When titanium incorporated on the uranium sublattice (Ti_U) in potassium uranium oxide KUO3 (Pm-3m) (1/7 substitution) is calculated with PBEsol+SOC (remark: doubtful: the moment doesn't fit the electron count, so bands are partly filled on this k-mesh), the total spin magnetic moment of the cell is 3.615 μ_B, the largest single-site spin moment (m_max) is 0.655 μ_B and the max. abs. orbital moment on a single atom is 0.774 μ_B.

We ran HSE12s on a (10-11)-oriented film of CoNi2Al2 intermetallic (ca. 9 Å thick, in the ordered crystal's own setting, outermost Al sites occupied by Cu) and found that its near-Fermi-level density of states (DOS, window half-width ≈ 0.2 eV) is 0.249 states/eV per atom, its spin polarization near E_F is 5.93 % and its largest single-site spin moment (m_max) is 1.943 μ_B.

We ran DFT (PBEsol) on the (001) surface of MnAu8Cu2 (C2/m) (12.1 Å film) and found that its γ_surf is 1.3 J/m².

When lead incorporated on the tin sublattice (Pb_Sn) in BaAuSn intermetallic (P6_3/mmc) (1/8 substitution) is calculated with DFT (PBEsol), the substitution energy E_sub is 0.5 eV.

When a (010)-oriented film of Ta5Ru intermetallic (film thickness ~14 Å, {110}-oriented with respect to the parent cubic axes, Nb in place of the outermost Ta) is calculated with DFT (PBEsol), the work function is 4.6 eV.

We ran HSE06 hybrid DFT on trigonal silver fulminate (AgNCO) and found that its calculated largest spacing between adjacent energy levels near the Fermi level is 4.235 eV and its calculated E_gap (HOMO-LUMO) is 4.235 eV.

We ran r2SCAN meta-GGA on AgGaP2S6 (C2) and found that its direction-averaged hole mass m_h (harmonic mean) is 0.894 mₑ.

We ran r2SCAN+rVV10 on germanium incorporated on the manganese sublattice (Ge_Mn) in actinium manganese nickel oxide Ac2MnNiO6 (C2/m) (1/4 substitution) and found that its total spin magnetic moment of the cell is 17 μ_B and its largest single-site spin moment (m_max) is 2.795 μ_B.

When a (010)-oriented surface of cadmium mercury oxide Cd5HgO6 (C2/m) (film 10.0 angstroms in thickness) is calculated with DFT (PBEsol), the γ_surf is 1.4 J/m².

When Ta2Mo3 intermetallic (R-3m) is calculated with DFT (PBEsol), the near-Fermi-level density of states (DOS, window half-width ≈ 0.4 eV) is 0.502 states/eV per atom.

When a (001)-oriented film of CaPd2Sn intermetallic (ca. 11 Å thick, in the ordered crystal's own setting, outermost Ca sites occupied by Cd) is calculated with r2SCAN meta-GGA, the work function is 4.3 eV.

When a (11-20) film of BaAuGa2 (about 9 Å thick (on the ordered crystal's own axes), with In for the outermost Ga) is calculated with DFT-LDA, the near-Fermi-level density of states (DOS, window half-width ≈ 0.2 eV) is 0.588 states/eV per atom.

When Au substituting for Cu in CoNiCuAl2 (P3m1) (1 in 6) is calculated with SCAN+rVV10, the near-Fermi-level density of states (DOS, window half-width ≈ 0.4 eV) is 0.573 states/eV per atom.

We ran HSE06 hybrid DFT on a (010)-oriented surface of Sc6Au5Ag intermetallic (Cmmm) (film 7.2 angstroms in thickness) and found that its work function is 3.6 eV.

We ran r2SCAN+D3(BJ) on Zr4Sn8S11ClSe12 (P3m1) and found that its calculated E_gap (HOMO-LUMO) is 0.000 eV.

When a (001)-oriented surface of InSn2 intermetallic (I4/mmm) (film 7.4 angstroms in thickness) is calculated with r2SCAN meta-GGA, the average nearest-neighbor distance ⟨d_NN⟩ is 3.294 Å, the distance between the top and bottom atomic planes of the slab is 4.826 Å and the shortest interatomic distance d_min is 3.294 Å.

When MgZn2S2Se (Imm2) is calculated with HSEsol, the electron band mass is 0.19 mₑ.

We ran DFT-LDA on a (10-10) film of CoAuSn4 (about 8 Å thick ({211} on the underlying cubic axes), with Sb for the outermost Sn) (remark: doubtful: a label or description may not fit the structure that was computed) and found that its near-Fermi-level density of states (DOS, window half-width ≈ 0.2 eV) is 0.565 states/eV per atom.

When Sc5ZrRu6 intermetallic (Immm) is calculated with DFT (PBEsol), the elastic Debye temperature θ_D is 381.6 K.

We ran HSE06 hybrid DFT on a (110)-oriented surface of LiGaO2 (lithium gallium oxide) (I-42d) (film 4.7 angstroms in thickness) and found that its calculated lowest direct band-gap energy E_dir is 4.221 eV. In the lab, bulk LiGaO2 (orthorhombic, Pna21) shows a band gap of 5.6 eV.

When a (001)-oriented surface of Pt4Sn intermetallic (Imma) (film 22.0 angstroms in thickness) is calculated with r2SCAN meta-GGA, the calculated band gap is 0.0 eV.

When sodium incorporated on the tantalum sublattice (Na_Ta) in TaSi2 (tantalum disilicide) (P3_212) (1/9 substitution) is calculated with r2SCAN meta-GGA, the near-Fermi-level density of states (DOS, window half-width ≈ 0.4 eV) is 0.266 states/eV per atom.

We ran PBEsol+D3(BJ) on ordered Ba0.5Sr0.5Ge (010) (Pmc2_1) (film 18.8 angstroms in thickness) and found that its near-Fermi-level density of states (DOS, window half-width ≈ 0.2 eV) is 0.611 states/eV per atom.

When a (11-20)-oriented surface of gold cobalt sulfide AuCoS2 (P6_3/mmc) (film 6.6 angstroms in thickness) is calculated with DFT (PBEsol), the CBM depth below vacuum is 5.3 eV.